Simulation summary

Within GGA-PBE, Sr2HfZrO6 (space group C2/m) is found to have an average electron effective mass of 0.63 m_0. ordered Ga0.5In1.5O3 (space group No. 8) was studied in PBE+D3(BJ), where its average electron effective mass equals 0.17 m_0. Within GGA-PBE, HgInGaSe4 (space group No. 5) is found to have an average electron effective mass of 0.11 m_0. SnGe2O6 (space group No. 5) was studied in GGA-PBE, where its average electron effective mass equals 0.42 m_0. ordered In0.5Al0.5S0.375Se0.625 (space group No. 6) was studied in DFT-LDA, where its average electron effective mass equals 0.45 m_0. HfPtSSe3 (space group Cm) was studied in DFT-LDA (remark: doubtful: the gap is so narrow that the bands may be inverted), where its average electron effective mass equals 0.46 m_0. ScAl3O6 (space group No. 146) was studied in GGA-PBEsol, where its average electron effective mass equals 2.37 m_0. Within PBEsol+D3, Na3Cl2Br (space group No. 187) is found to have an average electron effective mass of 0.37 m_0. Ba4TeS3 (space group Pm-3m) was studied in GGA-PBEsol, where its average electron effective mass equals 0.40 m_0. ordered Sc0.8In0.2N (space group No. 139) was studied in r²SCAN, where its average electron effective mass equals 0.28 m_0. Within r²SCAN, Ga4B2Sb5P (space group P1) (remark: doubtful: the gap is so narrow that the bands may be inverted) is found to have an average electron effective mass of 0.30 m_0. Hf2ZrGeSi2N8 (space group C2) was studied in GGA-PBEsol, where its average electron effective mass equals 0.62 m_0. A 2D sheet of α-MgCl2 (thickness 1 layer) was studied in WC, where its average electron effective mass equals 0.39 m_0. YInSc2N4 (space group No. 25) was studied in DFT-LDA, where its average electron effective mass equals 0.25 m_0. Within GFN1-xTB (tight binding), SnGeSi18 (space group Cm) (remark: doubtful: the gap is so narrow that the bands may be inverted) is found to have an average electron effective mass of 0.41 m_0. Within DFT-LDA, BiSbSTe2 (space group No. 160) is found to have an average electron effective mass of 0.20 m_0. Within SCAN, ordered HfSn0.5Ge0.5O4 (space group No. 71) is found to have an average electron effective mass of 0.34 m_0. Within vdW-DF-cx, GeSb2SeTe3 (space group No. 160) (remark: doubtful) is found to have an average electron effective mass of 0.12 m_0. Within GGA-PBEsol, rh-In2O3 is found to have an average electron effective mass of 0.13 m_0. In the lab, In2O3 (cubic, Ia-3) shows an electron mass of 0.3 m_e. Within PBE+D3(BJ), ordered Sn0.75Ge0.25S2 (space group No. 121) is found to have an average electron effective mass of 0.19 m_0. Within GGA-PBEsol, Mg4ZrGeO8 (space group No. 82) is found to have an average electron effective mass of 0.39 m_0. Within PBE+D3(BJ), Al6As2PSb3 (space group No. 157) is found to have an average electron effective mass of 0.13 m_0. Within GGA-PBE, ordered Na0.5Li0.5CuHf2Se5 (space group No. 38) (remark: doubtful) is found to have an average electron effective mass of 0.54 m_0. InGa2Al3P6 (space group Cm) was studied in GGA-PBE (remark: doubtful), where its average electron effective mass equals 0.35 m_0. NaLaHfZrO6 (space group No. 8) was studied in GGA-PBEsol (remark: doubtful), where its average electron effective mass equals 1.09 m_0. Within rSCAN, AlCl3 (space group C2/m) is found to have an average electron effective mass of 0.97 m_0. Within vdW-DF-C09, a 2D sheet of Hf2TiSnS8 is found to have an average electron effective mass of 0.35 m_0. ordered PbS0.8Se0.2 (space group No. 166) was studied in BLYP (remark: doubtful), where its average electron effective mass equals 0.16 m_0. Within PBE+D3(BJ), Li3PSe3S (space group Cm) is found to have an average electron effective mass of 1.08 m_0. Within GGA-PBEsol, ordered SnSe0.25S1.75 (space group No. 160) is found to have an average electron effective mass of 0.39 m_0. InGaC3N6 (space group No. 161) was studied in r²SCAN, where its average electron effective mass equals 0.88 m_0. Pb4Zr2TiSnO12 (space group No. 107) was studied in GGA-PBEsol, where its average electron effective mass equals 0.32 m_0.